Computed values

With r2SCAN on HSE06 geometries, we obtain for the N–N complex (N_{B}–N_{B}) in h-boron nitride (at the measured lattice, charge -1, spin 1/2, about C1 symmetry, nucleus: B with 3 N at 1.45 to 1.48 Å, 2.49 Å from the atom with the most spin) (remark: a lower, rearranged state exists) an e²qQ/h for ¹¹B of 3.35 MHz and a Voronoi spin population of the atom of 0.040 electrons.